Calculated properties

Q: What does phonons alone in r2SCAN, at 300 K give for Ca2NaN (No. 194)?
A: The mean free path of conduction electrons at room temperature with the r2SCAN meta-GGA is 31.2 nm.

Task: estimate the phonons alone in r2SCAN, at 300 K result for CdPd2Ra2 (No. 71).
Answer: mean free path of conduction electrons at room temperature with the r2SCAN meta-GGA 3.6 nm

Task: estimate the phonons alone in r2SCAN, at 300 K result for LiSb (No. 123).
Answer: mean free path of conduction electrons at room temperature with the r2SCAN meta-GGA 7.8 nm

Q: What does phonons alone in r2SCAN, at 300 K give for Ti3B4 (No. 71)?
A: The mean free path of conduction electrons at room temperature with the r2SCAN meta-GGA is 12.0 nm.

Q: What does phonons alone in r2SCAN, at 300 K give for Pd3In (Pmmn)?
A: The mean free path of conduction electrons at room temperature with the r2SCAN meta-GGA is 23.3 nm.

Task: estimate the phonons alone in r2SCAN, at 300 K result for TlRh2Mg (No. 225).
Answer: mean free path of conduction electrons at room temperature with the r2SCAN meta-GGA 26.9 nm

Task: estimate the phonons alone in r2SCAN, at 300 K result for CaGa2 (P63/mmc).
Answer: mean free path of conduction electrons at room temperature with the r2SCAN meta-GGA 32.0 nm

Task: estimate the phonons alone in r2SCAN, at 300 K result for In9Ir2Cs (No. 191).
Answer: mean free path of conduction electrons at room temperature with the r2SCAN meta-GGA 19.5 nm

Task: estimate the phonons alone in r2SCAN, at 300 K result for Ni2BaGe (No. 194).
Answer: mean free path of conduction electrons at room temperature with the r2SCAN meta-GGA 5.4 nm

Task: estimate the phonons alone in r2SCAN, at 300 K result for ZrPtAl (P-62m).
Answer: mean free path of conduction electrons at room temperature with the r2SCAN meta-GGA 3.3 nm

Task: estimate the phonons alone in r2SCAN, at 300 K result for TiP (No. 194).
Answer: mean free path of conduction electrons at room temperature with the r2SCAN meta-GGA 8.5 nm

Q: What does phonons alone in r2SCAN, at 300 K give for RbRuP (P4/nmm)?
A: The mean free path of conduction electrons at room temperature with the r2SCAN meta-GGA is 13.1 nm.

Task: estimate the phonons alone in r2SCAN, at 300 K result for Tl3Ca7N2 (No. 65).
Answer: mean free path of conduction electrons at room temperature with the r2SCAN meta-GGA 6.5 nm

Q: What does phonons alone in r2SCAN, at 300 K give for KIr2B2 (I4/mmm)?
A: The mean free path of conduction electrons at room temperature with the r2SCAN meta-GGA is 9.2 nm.

Q: What does phonons alone in r2SCAN, at 300 K give for Pd2Li4HF (No. 187)?
A: The mean free path of conduction electrons at room temperature with the r2SCAN meta-GGA is 34.6 nm.

Q: What does phonons alone in r2SCAN, at 300 K give for Zr2N (No. 136)?
A: The mean free path of conduction electrons at room temperature with the r2SCAN meta-GGA is 5.8 nm.

Task: estimate the phonons alone in r2SCAN, at 300 K result for Zr2CO (No. 166).
Answer: mean free path of conduction electrons at room temperature with the r2SCAN meta-GGA 7.6 nm

Task: estimate the phonons alone in r2SCAN, at 300 K result for TiScN2 (No. 166).
Answer: mean free path of conduction electrons at room temperature with the r2SCAN meta-GGA 6.8 nm

Task: estimate the phonons alone in r2SCAN, at 300 K result for NiMgLiSb (No. 216).
Answer: mean free path of conduction electrons at room temperature with the r2SCAN meta-GGA 26.1 nm

Q: What does phonons alone in r2SCAN, at 300 K give for TlLu3N (No. 221)?
A: The mean free path of conduction electrons at room temperature with the r2SCAN meta-GGA is 9.3 nm.

Q: What does phonons alone in r2SCAN, at 300 K give for NbW (P4/nmm)?
A: The mean free path of conduction electrons at room temperature with the r2SCAN meta-GGA is 14.2 nm.

Task: estimate the phonons alone in r2SCAN, at 300 K result for half-Heusler MgNiSb (F-43m).
Answer: mean free path of conduction electrons at room temperature with the r2SCAN meta-GGA 13.0 nm

Task: estimate the phonons alone in r2SCAN, at 300 K result for AuTcSc2 (No. 123).
Answer: mean free path of conduction electrons at room temperature with the r2SCAN meta-GGA 13.6 nm

Task: estimate the phonons alone in r2SCAN, at 300 K result for AuK2 (No. 139).
Answer: mean free path of conduction electrons at room temperature with the r2SCAN meta-GGA 10.1 nm